According to TASK, a C vacancy near the interface of Al2O3 on 4H-SiC(0001) (1.4 Å into the 4H-SiC from interface 1, the Si face, (0001), of 4H-SiC against Al2O3, at a site bonded to 4 Si) (remark: one site in one model; a metastable level in HSE06; the defect moves or rebonds away from this site; the same calculation in HSE06 missed its lab check) has an E$_{t}$ − E$_{v}$ (+2/+1), 4H-SiC of 1.75 eV and an E$_{t}$ − E$_{v}$ (+1/0), 4H-SiC of 1.26 eV.

According to HSE06, C on Si's site with added F near the interface of nitrided SiO2 on the polar faces of 4H-SiC (0.7 Å inside 4H-SiC at interface 1 with nitrided SiO$_{2}$ (Si face, (0001))) (remark: one site in one model; a metastable level; this method missed its lab check) has an E$_{t}$ − E$_{v}$ (+3/+2), 4H-SiC of 1.42 eV, an E$_{t}$ − E$_{v}$ (+1/0), 4H-SiC of 1.74 eV and an E$_{t}$ − E$_{v}$ (0/-1), 4H-SiC of 1.44 eV.